{"compound": "CuP2MoSe6", "space_group": "#5", "method": "rev-vdW-DF2", "largest spin moment on one atom [μB]": 2.048}
{"compound": "RuNiAl2", "space_group": "#123", "method": "PET-OMat-S (machine-learned potential)", "elastic constant C44 [GPa]": 127.6, "Poisson's ratio (Hill average)": 0.248, "longitudinal speed of sound in a polycrystal [km/s]": 6.852, "transverse speed of sound in a polycrystal [km/s]": 3.967, "elastic Debye temperature [K]": 560.7}
{"compound": "YCuCoGe2", "space_group": "#119", "method": "DFT (PBEsol)", "density of states within about 0.2 eV of the Fermi level [states/eV per atom]": 0.691, "spin polarisation near the Fermi level [%]": -25.12, "largest spin moment on one atom [μB]": 0.511, "magnetocrystalline anisotropy (positive for an easy axis) [meV/atom]": 0.041, "magnetocrystalline anisotropy per volume (positive for an easy axis) [MJ/m³]": 0.417, "orbital moment of the most magnetic element [μB]": 0.072}
{"compound": "Ta2GaC", "space_group": "#166", "method": "DFT (r2SCAN)", "density of states within about 0.2 eV of the Fermi level [states/eV per atom]": 0.441, "mean Fermi velocity [10⁵ m/s]": 5.312, "shear modulus (Hill average) [GPa]": 61.81, "Young's modulus (Hill average) [GPa]": 167.8, "elastic constant C11 [GPa]": 335.7, "elastic constant C12 [GPa]": 121.1}
{"compound": "Mg2Ge2P3As", "space_group": "C2", "method": "PET-MAD-S 1.6 (machine-learned potential)", "lowest optical phonon at the zone centre (negative if imaginary) [cm⁻¹]": 101.1}
{"compound": "Cs2NaVI6", "space_group": "#164", "system": "+3% shear strain between [1-100] and [0001]", "method": "DFT (PBEsol)", "magnetic moment [μB per atom]": 0.20}
{"compound": "Ni6Ag2SnPb11", "space_group": "#6", "method": "DFT (r2SCAN)", "density [g/cm³]": 11.01, "mean distance to the nearest neighbour [Å]": 2.735, "lattice constant a [Å]": 7.747, "lattice constant b [Å]": 4.432, "lattice constant c [Å]": 13.27, "β of the conventional cell [°]": 101.0}
{"compound": "B2 caesium bromide", "method": "GW (G0W0 from HSE06)", "theoretical band gap [eV]": 7.17, "experiment": "band gap = 7.3 eV"}
{"compound": "LaPtPO", "space_group": "#129", "method": "DFT (r2SCAN)", "formation energy [eV per atom]": -2.13}
{"compound": "Co3Si", "space_group": "#63", "method": "DFT (PBEsol)", "magnetic moment [μB per atom]": 0.71}
{"compound": "NiPtCuAl3", "space_group": "#25", "method": "DFT (r2SCAN)", "density of states within about 0.2 eV of the Fermi level [states/eV per atom]": 0.410}
{"compound": "InBiS2", "space_group": "#166", "method": "DFT-LDA", "density of states within about 0.2 eV of the Fermi level [states/eV per atom]": 0.144}
{"compound": "Nb3Cr3C2N4", "space_group": "#156", "method": "DFT (r2SCAN)", "formation energy [eV per atom]": -0.68}
{"compound": "AgAlGeS4", "space_group": "#82", "system": "+2% uniaxial strain along [001], other dimensions held", "method": "hybrid DFT (HSE06)", "onset of strong absorption (10 per μm) [eV]": 3.570, "reflectance at 589 nm [%]": 18.83, "refractive index at 589 nm": 2.533, "extinction coefficient at 589 nm": 0.000, "refractive index at 193 nm": 2.718, "extinction coefficient at 193 nm": 1.870}
{"compound": "Co2Cu4Al", "space_group": "#160", "method": "DFT (r2SCAN)", "density of states within about 0.2 eV of the Fermi level [states/eV per atom]": 0.487, "spin polarisation near the Fermi level [%]": -34.79, "largest spin moment on one atom [μB]": 1.964}
{"compound": "Ba2RuFeO6", "space_group": "Fm-3m", "method": "DFT-LDA", "density of states within about 0.2 eV of the Fermi level [states/eV per atom]": 0.865, "spin polarisation near the Fermi level [%]": 45.12, "largest spin moment on one atom [μB]": 3.500}